Calculated properties

1. carbon-containing Σ = 3 (111)[1-10] symmetrical tilt (coherent twin) boundary in face-centred cubic Rh, interstitial solute, 3.2×10¹⁴ atoms/cm²: LAK + Landauer transport (remark: the same calculation in r2SCAN missed its lab check on pure metals' clean boundaries; the solute hardly binds there; the solute's site lies off the boundary plane; may not be converged) increase in resistance-area product over the clean boundary 0.090 fΩ m², resistance-area product 0.157 fΩ m², R̄ 26.0 %, Landauer conductance divided by cross-sectional area 1.653 ×10¹⁵ S/m²
2. beta-trisilicon tetranitride (space group P6_3/m, hexagonal), complex formed by a C-on-Si substitution and a N vacancy defect, N site type: 3 × Si at mean 1.74 Å, spin polarization 1 μB at q = -2 and 0 μB at q = -3, metastable minimum used for q = -3: DFT-HSE06 (remark: the same atoms are lower as another defect; such energies were too low in their lab check) vertical optical ionization energy, electron to the conduction band, initial charge state -3 0.97 eV, vertical emission energy for radiative hole capture at charge state -3 4.80 eV
3. reaction Si3H8* → SiH3SiH2* + SiH3* on Si/Ti-terminated C54-TiSi2(131) (axes a < b < c): rev-vdW-DF2 (remark: this method missed its lab check; it probably has a faster way to split; only an estimate, as no saddle converged) Ea from the adsorbed reactant 0.11 eV, Ea,app (from the gas-phase reactant) -2.12 eV
4. amorphous In-Ga-Zn oxide (In:Ga:Zn = 4:1:1), In atom (with a share of the trapped electrons; neighbours O at 2.16, 2.18, 2.19 and 2.27 Å; nearest metal In at 2.83 Å; 2.3 Å from the defect) at an O vacancy holding one H (charge -1; as H on metal; the missing O was bonded to 3 In and 1 Zn; nearest metals In at 1.9 Å, Zn at 2.2 Å, In at 2.3 Å, In at 2.5 Å and Ga at 3.2 Å): DFT-r2SCAN (remark: such values missed their lab check, which had only other elements; a learned potential made the glass; it may ionize in a larger cell; metals trap two of the electrons, and in HSE06 such forms are almost never as stable as charge +1) quadrupole coupling constant C_Q of ¹¹⁵In -256 MHz, quadrupolar asymmetry parameter ηQ 0.79
5. α-Al2O3(0001) (hydroxylated, bridging OH: 15.3 nm⁻²), band of the rock of CH3 bonded to Si (mixed with the bend of OH bonded to two Al; 4 modes per cell) at the reacting site before the step O-H* + O-SiMe2(NMe2)* → (O)2SiMe2* + HNMe2 (earlier: SiMe2(NMe2)2 binds at O-H and loses NMe2 as HNMe2), 1.4 nm² per periodic cell: r2SCAN+rVV10 (remark: such values missed their lab check in r2SCAN+rVV10) intensity-weighted band centre (harmonic) 805 cm-1, ν̃_harm with H replaced by ²H 689 cm-1
6. monoclinic hafnium(IV) oxide, complex formed by a Lu-on-Hf substitution and the Li interstitial, ground-state structure at each charge state q: DD-r2SCAN (remark: not checked against measurements) relaxation volume ΔV_rel of the +1 charge state, Fermi energy at the valence band edge 7.9 Å3, trace of the relaxation volume tensor for q = +1, EF at the CBM 9.2 Å3
7. the aqueous cleavage of the Si-Ge bond of SiH2(OH)-GeH3 (a cluster model of SiGe) by HF2⁻ with NH4⁺, 3 further explicit waters, etchant at 1 mol/L, its parts already together, associative path: ωB97M-V/C-PCM//B3LYP-D4 (remark: this method missed its lab check; ωB97M-V's barriers for Ge and SiGe are far above those from measured etch rates) activation free energy at 25 °C (largest rise from the reactants or any earlier minimum) 65.3 kJ mol⁻¹, log₁₀(k_TST/s⁻¹) per bond (25 °C, [preassociated etchant] = 1 M) 1.4
8. gaseous In(NMe3), name: (trimethylamine)indium: B2GP-PLYP-D3(BJ)//ωB97X-D3(BJ) (remark: not checked against measurements; another form is lower in this method) adiabatic electron affinity EA_ad (anion fragments into a weakly bound complex) -0.09 eV, VDE of the anion (dissociated into weakly bound fragments) 0.32 eV
9. Bi at the fcc Cu Σ19(331)[1-10] symmetric tilt grain boundary, one impurity atom per 1.11 nm²: DFT-PBEsol (remark: the same calculation in r2SCAN missed its lab check) energy change on moving the solute from a substitutional site in bulk Cu to the most stable segregation site -0.95 eV
10. gold (space group Fm-3m, cubic), unsupported 0.71-nm-thick nanosheet with (111) faces, made, 3 layers of atoms, upper face decorated with ordered fluorine adatoms at an areal density of 6.8 nm⁻²: PBEsol on rescaled r2SCAN geometries density of states at the Fermi energy per conductor atom 0.292 states/(eV atom)
11. amorphous mixed oxide of indium, gallium and zinc in the atomic proportions 5:1:6, O atom (bonded to 1 In and 2 Zn; to 2 In and 2 Zn without the defect; 3.43 Å from the defect) at an O vacancy with one H 2.6 Å away (charge -1; as H on metal; the missing O was bonded to 2 In and 2 Zn; the metals nearest to the vacant site are In at 1.6 Å, In at 1.9 Å, Zn at 2.6 Å, Zn at 2.7 Å and Zn at 2.9 Å): LAK on r2SCAN geometries (remark: such values missed their lab check; a learned potential made the glass; it may ionize in a larger cell; metals trap two of the electrons, and in HSE06 such forms are almost never as stable as charge +1) C_Q(¹⁷O) 3.89 MHz
12. amorphous mixed oxide of indium, gallium and zinc in the atomic proportions 10:1:1, In atom (with a share of the trapped electrons; neighbours O at 2.07, 2.15 and 2.34 Å; H at 2.00 Å; nearest metal In at 2.92 Å; 1.66 Å from the defect) at an O vacancy with one H 2.1 Å away (charge -1; as H on metal; the missing O was bonded to 3 In and 1 Zn; the metals nearest to the vacant site are In at 1.6 Å, In at 1.8 Å, Zn at 2.4 Å, In at 2.8 Å and In at 3.5 Å): DFT-r2SCAN (remark: such values missed their lab check, which had only other elements; a learned potential made the glass; it may ionize in a larger cell; metals trap two of the electrons, and in HSE06 such forms are almost never as stable as charge +1) quadrupole coupling constant C_Q of ¹¹⁵In -180 MHz, quadrupolar asymmetry parameter ηQ 0.56
13. rutile tin(IV) oxide (space group P4_2/mnm, tetragonal), complex formed by a Ga-on-Sn substitution and the H interstitial, charge state +1, total spin 1/2, approximate point group C1: r2SCAN on HSE06 geometries N↑ − N↓ summed over all Ga atoms -0.01 electrons, N↑ − N↓ summed over all H atoms 0.00 electrons, N↑ − N↓ summed over all O atoms 1.03 electrons, N↑ − N↓ summed over all Sn atoms -0.02 electrons
14. HfO2 (polar orthorhombic, No. 29) doped with Y and V on 3.12% and 3.12% of the cation sites respectively, zero stress, single Hf30YVO64 SQS, homogeneous polarization switching via the tetragonal phase: r2SCAN+rVV10 (remark: the tetragonal structure is distorted) average anion displacement relative to the cations 0.535 Å, effective anion charge averaged over the switching path -1.93 e
15. gaseous W(CH3C(O)O)Cl5: ωB97X-D3(BJ) dipole moment 2.62 D
16. diamond-cubic germanium (space group Fd-3m, cubic), complex formed by a substitutional Si impurity and the F interstitial, ground-state structure at each charge state q: DFT-HSE06 relaxation volume ΔV_rel of the +1 charge state, Fermi energy at the valence band edge 15.1 Å3, trace of the relaxation volume tensor for q = +1, EF at the CBM 23.3 Å3, dE_f/dε_∥ ((001) biaxial strain, tension positive, charge state +1, EF = E_VBM) -89 meV/%, minimum ∂E_form/∂ε over orientations, uniaxial tension along [110] with lateral relaxation, charge state +1, Fermi level at Ev -84 meV/%, maximum strain derivative of the defect formation energy over orientations, uniaxial tension along [110], charge state +1, Fermi level at the VBM -3 meV/%